a C dangling bond (backed by three Si, a C adatom over a second-layer C) near the interface of SiO2 on the polar faces of 4H-SiC (model 2), 0.5 Å into the amorphous SiO2 from interface 1, the Si face, (0001), of 4H-SiC against SiO2, total charge 0, reaction: C• + H2 → C-H + H | r²SCAN+rVV10 + transition-state theory with a kT/h prefactor (remark: one path at one site in one model; the released atom ends up bonded, not free; the same calculation in HSE06 missed its lab check) | log10 of the zero-point-corrected forward rate per second (at 125 °C): 11.0 | log10 of the zero-point-corrected forward rate per second (at 400 °C): 12.0 | log10 of the zero-point-corrected reverse rate per second (at 125 °C): -21.2 | log10 of the zero-point-corrected reverse rate per second (at 400 °C): -7.0
vanadium solute at the Σ5 (210)[001] coincidence-site-lattice symmetric tilt boundary in bcc molybdenum, substitutional at the most open Mo site, one solute per 0.89 nm² | r2SCAN (remark: this method missed its lab check) | segregation energy from a substitutional site in bulk Mo (negative if bound): 0.38 eV
solid Dy(hfac)3(C4H6N2)2 (C4H6N2 has SMILES Cn1ccnc1), ordered model of a disordered molecular solid, C2/c symmetry, primitive-cell Z = 2 | r²SCAN+rVV10//rev-vdW-DF2 (remark: the same calculation in rev-vdW-DF2 missed its lab check on differences between like compounds; the volume may be wrong, to judge by measurements) | static sublimation energy (no vibrations): 194.4 kJ/mol | sublimation enthalpy at 298 K: 187.5 kJ/mol
Ti silicate Si-O scission by F⁻(aq) (cluster model SiF₃-OTi(OH)₃), associative pathway, 3 additional explicit waters, etchant concentration 1 mol/L | LC-ωPBE-D3(BJ)/SMD//B3LYP-D4 (remark: this method missed its lab check; includes the metal's uptake of water; the metal may hold too few waters; forms with a further bridge, which can be much lower, were left out) | Gibbs energy of the reactant complex relative to the separated reactants (25 °C): 9.7 kJ/mol | Gibbs energy of the first transition state relative to the separated reactants (Si-F forms, 25 °C): 25.9 kJ/mol | Gibbs energy of the first intermediate relative to the separated reactants (adduct, 25 °C): -15.6 kJ/mol | Gibbs energy of the second transition state relative to the separated reactants (Si-O forms, 25 °C): 13.5 kJ/mol | Gibbs energy of the second intermediate relative to the separated reactants (adduct, 25 °C): -13.2 kJ/mol | Gibbs energy of the third transition state relative to the separated reactants (H transfer, 25 °C): -7.2 kJ/mol
zinc-blende SiGe, S(Si), an ordered alloy, charge 0, Td symmetry, atom: the defect's S, with 4 Ge as neighbours | PBEsol at r²SCAN's lattice (remark: the cell may be too small; may depend on the cell's size and k-points) | single-atom (Einstein) wavenumber (stiffest axis, with all other atoms held): 188 cm-1
hydroxyl-terminated α-Al₂O₃(0001) at a bridging OH coverage of 15.3 nm⁻², Cl atom (in Cl2OV; bonded to V; accepting an H bond from O; Cl-V 2.29 Å) of the adsorbed product of the step O-H* + VOCl3 → O-VOCl2* + HCl, coverage 0.73 × 10¹⁴ cm⁻² | r²SCAN ΔSCF on r²SCAN+rVV10 geometries (remark: its lab check passed, but had no case like this; the product may have lower forms) | core-level Cl 2p3/2 binding energy (from the vacuum level of the adsorbate-free surface, calibrated to one measured line): 202.14 eV
β-Si3N4(0001) with 6.0 NH2 and 6.0 NH per nm², C atom (in a molecule with no bond to the surface; bonded to 3 H and C; one of 12 alike) of intact adsorbed Hf(OtBu)4, coverage 0.67 per nm² | r²SCAN+rVV10 | bond length C-H: 1.09 Å | bond length C-C: 1.53 Å | height above the adsorbate-free surface's top heavy atom: 3.1 Å
alpha-MoO3 (Pnma), Br on O's site, on the 4c site with 1 Mo neighbours at a mean 1.67 Å, in the growth that favours it most, with chemical potentials relative to the elements of -1.08 eV for Br and -1.59 eV for O | r²SCAN+rVV10 with HSE06 band edges + a polaron self-interaction correction (remark: a lower state may be missing; not converged with the cell's size; not checked against measurements) | formation energy with Fermi level at valence band top (charge 0): 1.98 eV
reaction Ni(acac)2* → Ni(CH3C(O)CHC(CH2)O)(acac)* + H* on Ni/Si-terminated NiSi(111) precovered with 5.2 Cl per nm², 1.54 nm² cell, acac: acetylacetonate | harmonic transition-state theory on optB88-vdW//rev-vdW-DF2 (remark: the same calculation in rev-vdW-DF2 missed its lab check on clean surfaces' barriers; the layer rearranges into a higher form than its reference, and a lower one may exist; the search may have missed a lower arrangement of the layer; may be too fast, as any rise to the separated fragments isn't counted) | log10 of the forward rate constant in s⁻¹ (200 °C): 0.2 | log10 of the forward rate constant in s⁻¹ (300 °C): 2.3 | log10 of the forward rate constant in s⁻¹ (400 °C): 3.9
HfO₂ (#29), Mnᵢ, atoms exchanged with reservoirs of the pure elements | rev-vdW-DF2 with HSE06 band edges (remark: a lower state may be missing; not checked against measurements) | formation energy with Fermi level in mid gap: 3.50 eV | most stable charge with Fermi level in mid gap: 2 e
underdense amorphous InGaZnO₄ of density 5.24 g/cm³, In atom (bonded to 4 O; to 5 O without the defect; 3.81 Å from the defect) at interstitial H (charge +1; as a hydroxyl; nearest metals Zn at 2.5 Å, In at 2.7 Å, Zn at 3.0 Å, Zn at 3.1 Å and Ga at 3.4 Å) | HSE06 on r²SCAN geometries (remark: such values missed their lab check, which had only other elements; a learned potential made the glass; includes a lasting rearrangement of the glass) | quadrupole coupling C_Q of ¹¹⁵In: 345 MHz
α-cristobalite SiO2(101) with 4.9 single silanols per nm², reaction O-GaEt2* + H2 → O-GaHEt* + C2H6 (co-reactant's ligand exchange; following O-H* + GaEt3 → O-GaEt2* + C2H6; the grafted Ga is bonded to one O and one OH of the surface), 1.63 nm² cell | rev-vdW-DF2//r²SCAN+rVV10 (remark: r2SCAN+rVV10 missed its lab check on barriers) | activation barrier (from the adsorbed state): 1.84 eV | transition-state energy (relative to the separated reactants): 1.76 eV | reverse barrier (from the adsorbed products): 2.33 eV | overall barrier (largest rise from any state to a later one, desorption included): 1.84 eV
In-Ga-O in the amorphous phase (In:Ga at. ratio 1:5), In atom (with a share of the trapped electrons; neighbours O at 2.17, 2.22, 2.24, 2.31 and 2.31 Å; nearest metal Ga at 2.66 Å; 3.66 Å from the defect) at interstitial H (charge -1; as a hydroxyl; nearest metals Ga at 2.4 Å, Ga at 2.6 Å, Ga at 2.7 Å, Ga at 2.7 Å and Ga at 2.8 Å) | HSE06 on r²SCAN geometries (remark: such values missed their lab check, which had only other elements; a learned potential made the glass; metals trap two of the electrons, and in HSE06 such forms are almost never as stable as charge +1) | quadrupole coupling C_Q of ¹¹⁵In: -257 MHz | field-gradient asymmetry η: 0.52
MoOI₂ on (110)-oriented tetragonal MoSi₂ with a mixed Mo/Si terminating layer | r²SCAN+rVV10//rev-vdW-DF2 (remark: the same calculation in rev-vdW-DF2 missed its lab check) | adsorption energy (negative if bound): -5.31 eV | formation energy (against Mo(s), HI(g), H2O(g) and H2(g)): -4.50 eV
the intermediate in the aqueous oxidation of the Si-H bond of Si-H at a corner of a ten-atom cage cut from silicon and capped with H, as on a (111) face (a cluster model of silicon) by H2O2 with NH3, 3 further explicit waters, etchant at 1 mol/L, its parts already together, multistep oxidation; at this point: adduct | ωB97M-V/SMD//B3LYP-D4 | Si-H Wiberg bond order (bond to the leaving group): 0.89 | intrinsic atomic orbital charge on the central Si: 0.32 e | intrinsic atomic orbital charge on the leaving H: -0.14 e | Si-O Wiberg bond order (new bond): 0.30
bare Ru(0001) surface, band of the bend of CH bonded to two C and Co (mixed with the C-C stretch of CH bonded to two C and Co; the 3rd highest in wavenumber of 6 such; 2 modes per cell) at the reacting site after the step CoCp(CO)2 → Co(C5H5)(CO)* + CO*, 1.0 nm² supercell | r²SCAN+rVV10 (remark: not checked against measurements; the product may have lower forms) | infrared intensity (per cell, field normal to the surface): 0.6 km/mol